formula  symmetry  case  functional  remark  result
gallium nitride (GaN)  -  Mg(Ga)-Be(i) associate, charge +1, Cs symmetry, local vibrational mode: the 7th highest of 8, mostly of atoms other than the defect's Be, in a phonon gap  r²SCAN  -  fraction of the mode's kinetic energy on a nearby N atom 0.05; kinetic energy distribution (KED) fraction for the Be atom in the defect 0.02
ordered Hf0.5Zr0.5O2  Pc  N(O)-Y(Hf) associate, polar orthorhombic phase, Hf and Zr in alternate (001) planes, charge 0, at a 3-fold site of O, C1 symmetry, local vibrational mode: the only one, an asymmetric O-N-Zr stretch  r²SCAN  may lie within the host's longitudinal optical band  kinetic energy distribution (KED) fraction for the N atom in the defect 0.57; mode kinetic energy fraction on O at 1.53 Å from the defect's N 0.30